wurtzite AlN (P6_3mc, No. 186), interstitial H, charge 0, spin 1/2, about C3v symmetry, nucleus: Al with 4 N at 1.88 to 1.90 Å, 3.69 Å from the atom with the most spin, mean of 3 alike by PBEsol on HSE06 geometries (remark: this charge is never the stable one; the isotropic part lacks core polarization) -> ²⁷Al Fermi contact coupling A_iso 7.54 MHz, ²⁷Al anisotropic hyperfine constant b (A∥ = a + 2b) 0.65 MHz
alpha-Al2O3, In substituting for Al, charge -1, spin 1/2, about C3 symmetry, nucleus: Al with 6 O at 1.82 to 1.99 Å, 3.74 Å from the atom with the most spin, mean of 3 alike by HSE (remark: this charge is never the stable one; the isotropic part lacks core polarization) -> ²⁷Al Fermi contact coupling A_iso 5.76 MHz, ²⁷Al anisotropic hyperfine constant b (A∥ = a + 2b) 0.22 MHz